Simulation summary

We ran optB86b-vdW on a parallel MoS₂ bilayer at 50% of the in-plane displacement from AbA BcB to AbA CaC (under 8 GPa of vertical compressive stress, atomic planes lettered upward, capitals mark anions) (remark: not checked against measurements; sensitive to the choice of valence shells) and found that its ΔH relative to AbA BcB is 59.75 meV per unit cell and its van der Waals gap (distance between facing atomic planes) is 2.632 angstrom.
When a parallel MoSe₂ bilayer at 50% of the in-plane displacement from AbA BcB to AbA CaC (under 0.5 GPa of vertical compressive stress, atomic planes lettered upward, capitals mark anions) is calculated with DFT-LDA (remark: not checked against measurements), the ΔH relative to AbA BcB is 24.53 meV per unit cell and the van der Waals gap (distance between facing atomic planes) is 3.121 angstrom.
We ran DFT-LDA on a WSe₂ bilayer in the fully eclipsed AA configuration (AbA AbA) (under 1 GPa of vertical compressive stress, atomic planes lettered upward, capitals mark anions) (remark: not checked against measurements) and found that its ΔH relative to AbA BcB is 108.71 meV per unit cell and its van der Waals gap (distance between facing atomic planes) is 3.636 angstrom.
We ran HSE06-D3(BJ) on r2SCAN+rVV10 geometries on a parallel bilayer of H-MoTe2 midway between AbA BcB and AbA CaC stacking (under 0.5 GPa of vertical compressive stress, atomic planes lettered upward, capitals mark anions) (remark: not checked against measurements; sensitive to the layer spacing, which this method didn't relax) and found that its ΔH relative to AbA BcB is 47.56 meV per unit cell.
When a parallel WS₂ bilayer at 50% of the in-plane displacement from AbA BcB to AbA CaC (under 4 GPa of vertical compressive stress, atomic planes lettered upward, capitals mark anions) is calculated with r2SCAN+rVV10 (remark: not checked against measurements), the ΔH relative to AbA BcB is 34.74 meV per unit cell and the van der Waals gap (distance between facing atomic planes) is 2.892 angstrom.